compound, space group, case, functional, remark, ionization energy [eV]
trigonal Sr2CN2F2, "P-3m1, no. 164", "(11-20) surface, t_film = 10.0 Å", PBEsol, -, 4.05
HPbOI, C2/m, "sheet, 1 layer", HISS, -, 6.46
orthorhombic ZnHgSeTe, "Pmn21, no. 31", "(100) surface, t_film = 6.4 Å", r²SCAN+SOC, -, 5.41
RbI3, Pnma, "(010) surface, 13.1 Å film", HISS, -, 6.84
monoclinic GaAgOS, "P21/c, no. 14", "(001) surface, t_film = 11.6 Å", vdW-DF2, -, 6.26
rhombohedral AgNaF2, "R-3m, no. 166", "(100) surface, t_film = 13.6 Å", HISS+SOC, -, 7.38
tetragonal americium(III) oxychloride (AmOCl), "P4/nmm, no. 129", "(100) surface, t_film = 5.9 Å", PBEsol+U, -, 4.71
MgAg2SiS4, I-42m, "(100) surface, 11.0 Å film", r²SCAN+D3(BJ), -, 6.50
CaMgCu2P2, P-3m1, "(11-20) surface, 7.9 Å film", PBEsol, -, 3.47
Li4OBr2, I4/mmm, "(100) surface, 9.7 Å film", r²SCAN, -, 5.86
Bi3SbS2Te4, Pm, "sheet, 2 layers", HISS, doubtful, 5.12
TiSnS4, P21/c, "(001) surface, 12.2 Å film", r²SCAN, -, 5.60